{"formula": "ZrGa2-type Al₂Ti", "case": "+4.5% shear strain between [100] and [001]", "xc": "DFT-PBEsol", "N(E) within ~0.2 eV of E_F [states/eV per atom]": 0.443, "ΔE vs. the undeformed cell [meV/atom]": 10.01, "shear stress σ_s [GPa]": 4.611}